DFT results

HSE predicts that Pb substituting for Al (11-fold site) in δ-Al3Ni2 (space group P-3m1) (1 in 18) has a density of states within about 0.4 eV of the Fermi level of 0.213 states/eV per atom. GGA-PBEsol gives Ag<sub>4</sub>AlGa<sub>3</sub>Te<sub>8</sub> (space group P1) a computed band gap of 0.44 eV. GGA-PBEsol gives Ag<sub>2</sub>HgGeTe<sub>4</sub> (space group I-42m) (remark: without LO-TO splitting) a top optical phonon of 215 cm-1. HSE gives Co3Pd5Ni2 (space group P3m1) a largest spin moment on one atom of 2.317 μB. GGA-PBEsol predicts that a neutral P vacancy (site 1 of 2) in Sr8AuP5 (space group I-4) (28-atom cell) has a net spin moment of the cell of 1 μB and a largest spin moment on one atom of 0.085 μB. rev-vdW-DF2 gives the (10-11) surface plane of Ni<sub>2</sub>CuAl<sub>4</sub> (space group R-3m) (10.4 Å film) a work function of 4.53 eV. HSE12s gives neutral v<sub>Pd</sub> in Ta<sub>2</sub>PdSe<sub>6</sub> (space group C2/m) (45-atom cell) a density of states within about 0.4 eV of the Fermi level of 0.197 states/eV per atom. r²SCAN+D4 gives a neutral Cs vacancy in double perovskite Cs2NaSbCl6 (space group Fm-3m) (30-atom cell) a net spin moment of the cell of 1 μB and a largest spin moment on one atom of 0.095 μB. r²SCAN gives NiAg<sub>2</sub>Al<sub>4</sub> (space group I4mm) a lattice constant a of 2.831 Å and a lattice constant c of 26.33 Å. HSE predicts that Sb<sub>As</sub> (4-fold site) in AlB<sub>4</sub>P<sub>3</sub>As<sub>2</sub> (space group R3m) (1 in 14) has a computed widest gap near the Fermi level of 0.884 eV and a computed gap between filled and empty levels of 0.884 eV. r²SCAN+rVV10 predicts that PbFe<sub>2</sub>HfO<sub>6</sub> (space group Pmn2<sub>1</sub>) (remark: not the ground state) has an energy of formation of -2.13 eV/atom. WC gives Zr<sub>3</sub>Ti<sub>3</sub>CoSe<sub>2</sub> (space group P-62m) a density of states within about 0.4 eV of the Fermi level of 0.858 states/eV per atom.